First-principles data

According to PBE, a (001)-cut slab of Co (cobalt) (~9 Å thick, outermost Co replaced by Cu) has a total magnetic moment per atom of 0.96 μB/atom.
At the PBEsol level, the (100) surface of CrTaO4 (chromium tantalate) [Pmn2_1, orthorhombic] (t_film = 6.1 Å) shows a total magnetic moment per atom of 0.50 μB/atom.
According to rVV10, L10 NiFe(110) [P4/mmm, tetragonal] (t_film = 10.5 Å) has a total magnetic moment per atom of 1.64 μB/atom.
According to vdW-DF-cx, hcp nickel(10-10) (t_film = 6.4 Å) has a total magnetic moment per atom of 0.67 μB/atom.
At the PBEsol level, the (110) surface of MnAu4 intermetallic [I4/m, tetragonal] (t_film = 9.1 Å) shows a total magnetic moment per atom of 0.86 μB/atom.
At the RPBE level, K2ReICl5 [I4mm, tetragonal] shows a total magnetic moment per atom of 0.33 μB/atom.
According to PBEsol, the (100) surface of CoFe intermetallic [Cmmm, orthorhombic] (t_film = 8.3 Å) has a total magnetic moment per atom of 2.24 μB/atom.
According to LDA, CoCu intermetallic [R-3m, rhombohedral] has a total magnetic moment per atom of 0.69 μB/atom.
According to r2SCAN, Co3Cu2 intermetallic [Immm, orthorhombic] has a total magnetic moment per atom of 1.10 μB/atom.
According to optB86b-vdW, the (100) surface of Cu2Sb-type MnAlGe [P4/nmm] (5.8 Å film) has a total magnetic moment per atom of 0.72 μB/atom.
According to PBEsol, the (100) surface of Mn2As (dimanganese arsenide) [P4/nmm, tetragonal] (t_film = 5.3 Å) has a total magnetic moment per atom of 1.93 μB/atom.
According to WC, a (001) film of RhCo2 (about 12 Å thick ({110} on the underlying cubic axes), with Pt for the outermost Co) has a total magnetic moment per atom of 0.92 μB/atom.
At the LDA level, the (110) surface of Ti2AgZn [P4/mmm] (6.0 Å film) shows a total magnetic moment per atom of 0.00 μB/atom.
According to revPBE, Pd2Ni5 intermetallic [C2/m, monoclinic] has a total magnetic moment per atom of 0.56 μB/atom.
At the optB88-vdW level, the (100) surface of ruthenium cobalt silicide (RuCoSi2) [P2_1, monoclinic] (t_film = 4.6 Å) shows a total magnetic moment per atom of 0.00 μB/atom.
At the PBE level, the (100) surface of iron cobalt nitride (FeCoN) [Pmn2_1, orthorhombic] (t_film = 4.2 Å) shows a total magnetic moment per atom of 0.96 μB/atom.
At the LDA level, SbVSe4 [P2/m, monoclinic] (remark: doubtful: the cell's symmetry or starting geometry may have kept it from a lower structure) shows a total magnetic moment per atom of 0.04 μB/atom.
According to r2SCAN, the (110) surface of CoPtAl2 intermetallic [P4/mmm, tetragonal] (t_film = 6.4 Å) has a total magnetic moment per atom of 0.21 μB/atom.
At the PW91 level, the (11-20) surface of Fe2SeTe [P-6m2] (7.8 Å film) shows a total magnetic moment per atom of 0.98 μB/atom.
At the HSE06 level, hafnium niobium titanium oxide (HfNbTi2O8) [Cmm2, orthorhombic] shows a total magnetic moment per atom of 0.08 μB/atom.
According to r2SCAN, a (100) film of PdNi5 (about 8 Å thick ({110} on the underlying cubic axes)) has a total magnetic moment per atom of 0.71 μB/atom.
According to PBEsol, LaFeO3 (lanthanum ferrite) [Pm-3m, cubic] has a total magnetic moment per atom of 0.54 μB/atom. Experiment gives LaFeO3 (orthorhombic perovskite, Pnma) a saturation moment per atom of 0.0088 μB (single crystal, in a saturating field, weak ferromagnetic moment of canted antiferromagnet).
At the BLYP level, Fe2CoNi intermetallic [P4/mmm, tetragonal] shows a total magnetic moment per atom of 1.91 μB/atom.
According to PBEsol, the (11-20) surface of manganese zinc sulfide (MnZnS2) [P3m1, trigonal] (t_film = 7.7 Å) (remark: not the ground state) has a total magnetic moment per atom of 1.25 μB/atom.